[r2SCAN] Ba2Pt8As (Amm2, No. 38): CIE L* = 80, CIE a* = 1, yellowness (b*) = 4, C* value in CIELAB color space = 4
[r2SCAN] Ca2Ir4GeP3 (P-4m2): CIE L* = 75, CIE a* = 0.00, yellowness (b*) = 9, C* value in CIELAB color space = 9
[r2SCAN] Sc2HfPd3Ge3 (Amm2): CIE L* = 73, CIE a* = 3, yellowness (b*) = 2, C* value in CIELAB color space = 3
[r2SCAN] La2PdPt3Al2 (P3m1, No. 156): CIE L* = 71, CIE a* = 11, yellowness (b*) = -1, C* value in CIELAB color space = 11
[r2SCAN] In3Ga7 (C2/m, No. 12): CIE L* = 95, CIE a* = 0.00, yellowness (b*) = 0.00, C* value in CIELAB color space = 0.00
[r2SCAN] PuRh2Si2 (I4/mmm, No. 139): CIE L* = 77, CIE a* = 1, yellowness (b*) = 8, C* value in CIELAB color space = 8
[r2SCAN] simple cubic As: CIE L* = 97, CIE a* = 0.00, yellowness (b*) = 0.00, C* value in CIELAB color space = 0.00
[r2SCAN] W2Fe (I4/mcm): CIE L* = 81, CIE a* = 0.00, yellowness (b*) = 3, C* value in CIELAB color space = 3
[r2SCAN] LaAu2Ga3 (C2/m, No. 12): CIE L* = 80, CIE a* = 1, yellowness (b*) = 2, C* value in CIELAB color space = 3
[r2SCAN] Sc3Ag2Al (Cmmm, No. 65): CIE L* = 75, CIE a* = 4, yellowness (b*) = 4, C* value in CIELAB color space = 5
[r2SCAN] BaAu3Al (Immm, No. 71): CIE L* = 79, CIE a* = 1, yellowness (b*) = 9, C* value in CIELAB color space = 9
[r2SCAN] La2AgZn2 (P4/mbm): CIE L* = 85, CIE a* = -2, yellowness (b*) = 4, C* value in CIELAB color space = 5
[r2SCAN] Ti2NiSi2 (C2/m, No. 12): CIE L* = 75, CIE a* = 2, yellowness (b*) = 1, C* value in CIELAB color space = 2
[r2SCAN] Ca2NiAl3 (P6_3/mmc, No. 194): CIE L* = 79, CIE a* = 1, yellowness (b*) = -4, C* value in CIELAB color space = 4
[r2SCAN] CaScRh4 (F-43m, No. 216): CIE L* = 85, CIE a* = 4, yellowness (b*) = -2, C* value in CIELAB color space = 4
[r2SCAN] Co2Ir (Immm, No. 71): CIE L* = 84, CIE a* = 0.00, yellowness (b*) = 2, C* value in CIELAB color space = 2
[r2SCAN] La2TiRh3Ge4 (P-4m2, No. 115): CIE L* = 75, CIE a* = 1, yellowness (b*) = 6, C* value in CIELAB color space = 6
[r2SCAN] Ti2TcRu (Fm-3m): CIE L* = 83, CIE a* = -3, yellowness (b*) = 2, C* value in CIELAB color space = 4
[r2SCAN] La5In4Al (P4/mmm): CIE L* = 82, CIE a* = -4, yellowness (b*) = -1, C* value in CIELAB color space = 5
[r²SCAN+rVV10] Y4AuTeSe2 (P2/m): CIE L* = 66, CIE a* = 0.00, yellowness (b*) = 10, C* value in CIELAB color space = 10
[r2SCAN] Zr5Si2Bi2 (Cmce, No. 64): CIE L* = 73, CIE a* = 1, yellowness (b*) = 4, C* value in CIELAB color space = 4
[r2SCAN] Nb2NiZn3 (P63/mmc): CIE L* = 79, CIE a* = 0.00, yellowness (b*) = 4, C* value in CIELAB color space = 4
[r2SCAN] YbPt2 (Fd-3m, No. 227): CIE L* = 77, CIE a* = 1, yellowness (b*) = 3, C* value in CIELAB color space = 3
[r2SCAN] PrNi2Sb2 (I4/mmm, No. 139): CIE L* = 75, CIE a* = 2, yellowness (b*) = 7, C* value in CIELAB color space = 7